Simulation summary

formula & symmetry & functional & mean atomic volume [A^3/atom] \\
\hline
rhombohedral HfMg2GeO6 & R3, rhombohedral & SevenNet-0 (machine-learned potential) & 10.9 \\
tetragonal ordered Cu2Sb0.5As0.5 & P4mm, tetragonal & PET-MAD-S 1.6 (machine-learned potential) & 15.1 \\